{"formula": "Mg2PBr", "sg": "P3m1", "case": "-3.6% biaxial strain parallel to (0001), zero out-of-plane strain", "xc": "SevenNet-l3i5 (machine-learned potential)", "remark": "without LO-TO splitting", "maximum zone-center phonon frequency (no LO-TO splitting) [1/cm]": 333}
{"formula": "AlGa2N3", "sg": "Imm2", "xc": "MACE-MPA-0+D3(BJ) (machine-learned potential)", "average volume per atom [Å^3/atom]": 11.1}
{"formula": "ZnMg2O3", "sg": "P-3m1", "case": "ε_biax = +2% in the (0001) plane", "xc": "LDA", "computed minimum direct band gap [eV]": 3.278}
{"formula": "ordered Cd0.5Zn0.5Te", "sg": "P-4m2", "xc": "PET-MAD-S 1.6 (machine-learned potential)", "remark": "without LO-TO splitting", "maximum zone-center phonon frequency (no LO-TO splitting) [1/cm]": 173}
{"formula": "A-type Y2O3", "sg": "P-3m1", "case": "applied [11-20]–[0001] shear of +3%", "xc": "PBEsol", "average nearest-neighbour interatomic distance [Å]": 2.248, "min. O–1NN distance [Å]": 2.185, "maximum first-shell bond length around oxygen [Å]": 2.591}
{"formula": "IrCoAl4", "sg": "P4/mmm", "xc": "PBEsol", "electronic DOS in a window of about ±0.2 eV centered on the Fermi energy [states/eV per atom]": 0.383}
{"formula": "AgSbS2", "sg": "R3m", "xc": "PBE", "density ρ [g/cc]": 5.063, "average nearest-neighbour interatomic distance [Å]": 2.582, "lattice constant a [Å]": 3.949, "length of lattice vector c [Å]": 21.40, "mean distance d_avg of the 6 nearest atoms from the Sb site [Å]": 2.799, "expt.": "AgSbS2 (miargyrite, C2/c): density 5.25 g/cm³"}
{"formula": "Ti2CN", "sg": "R-3m", "case": "-1.2% [1-100] uniaxial strain", "xc": "GFN1-xTB (tight binding)", "average volume per atom [Å^3/atom]": 9.5}
{"formula": "ZnSiO3", "sg": "R3m", "xc": "r2SCAN+rVV10", "computed bandgap [eV]": 0.00}
{"formula": "Ba3GeTe4", "sg": "Pm-3m", "xc": "RPBE", "compression modulus [GPa]": 30}
{"formula": "willemite-II Si3N4", "case": "-2% [111] uniaxial strain", "xc": "GFN1-xTB (tight binding)", "lowest zone-centre optic mode frequency (negative when imaginary) [1/cm]": 232.2}
{"formula": "ScIn2SbSe2Te4", "case": "2D sheet, at the lattice parameters of Bi2ScSbSe2Te4", "xc": "PBEsol", "remark": "doubtful", "CBM depth below vacuum [eV]": 5.17}